PBEsol ΔSCF on r2SCAN+rVV10 geometries gives a surface Ru atom (bonded to 6 Al and 4 Ru, and to Cl of the adsorbate; 0.1 Å above the adsorbate-free surface's top heavy atom; one of 2 alike) beside intact adsorbed SiH2Cl2 on bare RuAl(110) (coverage 1.00 per nm²) (remark: its lab check passed, but had no case like this; at best metastable, as a reacted form is lower) a binding energy offset of the ruthenium 3d5/2 photoemission peak from the substrate's own peak of 0.02 eV. rev-vdW-DF2//r2SCAN+rVV10 gives the etch step *RuO3 + *F → RuO3F(g) (the Ru is an adatom, and takes F from the terrace) on F-covered Ru(0001) (1.0 F atoms per nm² on the terrace) (1.01 nm² surface cell) (remark: not checked against measurements; a structure isn't fully relaxed; its electronic state is in doubt; other bonds change too) a ΔE_rxn (to adsorbed products) of 0.25 eV. ωB97M-V/C-PCM//B3LYP-D4 predicts that the wet-etch step in which HF in water breaks the Si-O bond of the SiO2 cluster model Si(OH)3-OSiH3 (plus 6 explicit H2O, etchant conc. 1 M, proceeding associatively) (remark: this method missed its lab check; the change with temperature is unreliable) has a log₁₀(k_TST/s⁻¹) per bond (80 °C, [etchant] = 1 M) of 1.0. LDA predicts that wurtzite GaN alloyed with La at 16.7% of the cation sites (biaxially strained (+3%) (0001) film, single Ga40La8N48 SQS, coherent polarization reversal through the layered hexagonal phase) (remark: the same calculation in r2SCAN+rVV10 missed its lab check; real films switch at far lower fields) has a forward-switching intrinsic Ec, from the steepest gradient of the energy–polarization path of 31.3 MV/cm and an intrinsic Ec from the steepest slope of the path (backward) of 31.3 MV/cm. PBE0-D3(BJ) on r2SCAN+rVV10 geometries predicts that one HF molecule in silicon (amorphous, hydrogenated, 10 at.% H, cell formula H12Si108) (deepest energy well in a single cell, centered 2.31 Å from the closest atom of the undisturbed matrix, with a closest H–H contact of 1.51 Å) (remark: not checked against measurements; a learned potential made the glass; for the intact gas, which may also react with the glass) has an E(host + dissolved gas) − E(host) − E(free gas) of -0.29 eV. DD-r2SCAN gives interstitial Hf in monoclinic HfO2 (P21/c) (net spin 0 μB at charge +2 and 1 μB at charge +1) (remark: a lower electronic state was found; such values missed their lab check) a relaxation energy in charge state +2, from the equilibrium geometry of charge state +1 of 0.84 eV, a mean number of phonons emitted (Huang–Rhys factor) on relaxing in charge state +2 from the charge +1 geometry of 24, an effective phonon energy at charge +2, +2/+1 configuration coordinate of 27 meV, a relaxation energy in charge state +1, from the equilibrium geometry of charge state +2 of 0.83 eV, a mean number of phonons emitted (Huang–Rhys factor) on relaxing in charge state +1 from the charge +2 geometry of 23 and an effective phonon energy at charge +1, +2/+1 configuration coordinate of 27 meV. r2SCAN gives the Σ3 (22-1)/(001)[1-10] asymmetric tilt grain boundary in fcc Ir (remark: not checked against measurements) a W_sep (work of separation) of 4.62 J/m². ωB97M-V//ωB97X-D3(BJ) gives the gas-phase dissociative ionization e⁻ + GeH2(PMe3) → GeH2⁺ (as loosely held pieces) + PMe3 + 2 e⁻ (remark: not checked against measurements) a 0 K thermochemical threshold energy of 10.11 eV. r2SCAN predicts that a Zn atom (bonded to 5 O; 2.92 Å from the defect) at an O vacancy holding one H (charge -1; as H on metal; the missing O was bonded to 2 In, 1 Ga and 1 Zn; nearest metals In at 1.3 Å, In at 2.1 Å, Ga at 2.3 Å, Zn at 2.7 Å and Ga at 3.4 Å) in amorphous InGaZnO4 (cooled at 3 K/ps) (remark: not checked against measurements; a learned potential made the glass; metals trap two of the electrons, and in HSE06 such forms are almost never as stable as charge +1; without the cell's charged background, about 0.2 eV higher per unit of positive charge; with the core hole its sign may differ) has an initial-state chemical shift of the Zn 1s binding energy from its mean in the defect-free film of 0.07 eV and an initial-state Zn 1s core-level shift (CLS) from the same atom's binding energy in the pristine structure of 0.17 eV. r2SCAN gives Fe_i in c-BN (remark: a lower state may be missing) an unpaired-electron count n_unp at a net charge of +2 of 0.0, an unpaired-electron count n_unp at a net charge of +1 of 1, an unpaired-electron count n_unp at a net charge of 0 of 2, an unpaired-electron count n_unp at a net charge of -1 of 1, a Fe site-projected magnetic moment inside the PAW augmentation sphere, defect charge +1 of 0.84 μB and a Fe site-projected magnetic moment inside the PAW augmentation sphere, defect charge 0 of 1.73 μB. HISS gives a Si dangling bond back-bonded to three C atoms near the Al2O3/4H-SiC(0001) interface (d = 0.9 Å into 4H-SiC, interface 1: Al2O3/Si-face 4H-SiC(0001)) (remark: one site in one model; the same calculation in HSE06 failed its lab check) a thermodynamic charge-state transition energy (+1/0) measured from the valence band top of 4H-SiC of 1.97 eV and a thermodynamic charge-state transition energy (0/-1) measured from the valence band top of 4H-SiC of 3.04 eV. LDA gives polar orthorhombic (Pca21) HfO2 with Sr on 6.25% of the cation sites and compensating vacancies on 3.12% of the O sites ((111) film at 0% biaxial strain, one quasi-random Hf30Sr2O62 cell, single domain, axis 1 the long one and 3 along the polarization as counted from fluorite) (remark: not checked against measurements) an elastic constant C11 of 384 GPa, an elastic constant C22 of 362 GPa, an elastic constant C33 of 364 GPa, an elastic constant C23 of 124 GPa, an elastic constant C13 of 128 GPa and an elastic constant C12 of 154 GPa.